DFT results

DFT (r2SCAN) predicts that Ga<sub>2</sub>SiO<sub>5</sub> (#58) has a net magnetic moment μ of 0.0 μB/atom.
r2SCAN+rVV10 gives HfSnTe3 (Pnma, No. 62) a net magnetic moment μ of 0.0 μB/atom.